Computed values

## amorphous HfO2 surface with 6.7 OH groups per nm² following the reaction MoOCl4 → MoOCl3* + Cl*, H2 adsorbed, in-plane cell area 1.19 nm²
transition-state theory on rev-vdW-DF2//r²SCAN+rVV10 results
remark: not checked against measurements; one patch of a glass that a learned potential made; the precursor's own reaction is doubtful; the reference surface relaxed to a lower form
150 °C rate constant for desorption as the intact molecule, as log10(k/s⁻¹): 12.0
250 °C rate constant for desorption as the intact molecule, as log10(k/s⁻¹): 11.9
350 °C rate constant for desorption as the intact molecule, as log10(k/s⁻¹): 11.8
450 °C rate constant for desorption as the intact molecule, as log10(k/s⁻¹): 11.7

## amorphous Al2O3 with 7.2 OH/nm², tricarbonyl(trimethylenemethane)ruthenium adsorbed on a full inhibitor layer of butylphosphonic acid (bound by BuPO3H2 + OH* → PC4H10O3* + H2O; 5.4 per nm²), less one molecule per cell,, in-plane cell area 1.11 nm²
transition-state theory on HSE06-D3(BJ)//r²SCAN+rVV10 results
remark: not checked against measurements; one patch of a glass that a learned potential made; the reference layer relaxed to a lower form; the slab has a lower form; with estimated vibrations
150 °C rate constant for desorption as the intact molecule, as log10(k/s⁻¹): 12.0

## amorphous SiO2 with 4.1 OH per nm², (cyclopentadienyl)tris(dimethylamido)hafnium adsorbed on a full inhibitor layer of 1,3-dimethylimidazol-2-ylidene (bound by IMe + H* → C5H9N2*; 0.7 per nm²), 1.45 nm² cell
transition-state theory on ωB97M-V//r²SCAN+rVV10 results
remark: not checked against measurements; one patch of a glass that a learned potential made; the slab has a lower form; with estimated vibrations
150 °C rate constant for desorption as the intact molecule, as log10(k/s⁻¹): 10.9
250 °C rate constant for desorption as the intact molecule, as log10(k/s⁻¹): 12.8

## bare Cu(111) slab, bis(ethylcyclopentadienyl)ruthenium adsorbed on a full inhibitor layer of pyridine (bound by pyridine → C5H4N* + ½ H2; 4.7 per nm²), in-plane cell area 1.48 nm²
transition-state theory on r²SCAN+rVV10 results
remark: not checked against measurements; with estimated vibrations
150 °C rate constant for desorption as the intact molecule, as log10(k/s⁻¹): 12.1

## a-Si3N4 slab terminated by NH2 (4.3 nm⁻²) and NH (4.3 nm⁻²), MoO2Cl2 adsorbed on a full inhibitor layer of hexafluoroacetylacetone (enol) (bound by Hhfac + NH2* → C5HO2F6* + NH3; 1.7 per nm²), in-plane cell area 1.16 nm²
transition-state theory on optB88-vdW//r²SCAN+rVV10 results
remark: not checked against measurements; one patch of a glass that a learned potential made; the slab has a lower form; with estimated vibrations
250 °C rate constant for desorption as the intact molecule, as log10(k/s⁻¹): 12.7

## bare W(110) slab, bis(diethylamino)silane adsorbed on a full inhibitor layer of (dimethylamino)trimethylsilane (bound by SiMe3(NMe2) → SiC5H14N* + ½ H2; 2.0 per nm²), in-plane cell area 1.48 nm²
transition-state theory on optB88-vdW//r²SCAN+rVV10 results
remark: not checked against measurements; it binds more strongly between the inhibitors; rates may be too high at low temperature; with estimated vibrations
150 °C rate constant for desorption as the intact molecule, as log10(k/s⁻¹): 10.2
250 °C rate constant for desorption as the intact molecule, as log10(k/s⁻¹): 11.9
350 °C rate constant for desorption as the intact molecule, as log10(k/s⁻¹): 13.0

## pristine TiN(100), HfCl4 adsorbed on a full inhibitor layer of butanal (bound by butanal → C4H7O* + ½ H2; 5.6 per nm²), in-plane cell area 1.78 nm²
transition-state theory on optB88-vdW//r²SCAN+rVV10 results
remark: not checked against measurements; with estimated vibrations
150 °C rate constant for desorption as the intact molecule, as log10(k/s⁻¹): 10.9
250 °C rate constant for desorption as the intact molecule, as log10(k/s⁻¹): 12.0
350 °C rate constant for desorption as the intact molecule, as log10(k/s⁻¹): 12.7

## bare Ru(0001) slab, tricarbonyl(2,3-dimethylbutadiene)ruthenium adsorbed on a full inhibitor layer of 3-hexyne (bound by hexyne → C6H9* + ½ H2; 3.2 per nm²), less one molecule per cell,, in-plane cell area 1.57 nm²
transition-state theory on optB88-vdW//r²SCAN+rVV10 results
remark: not checked against measurements; the adsorbed precursor has a lower state, perhaps behind a barrier; with estimated vibrations
150 °C rate constant for desorption as the intact molecule, as log10(k/s⁻¹): 11.7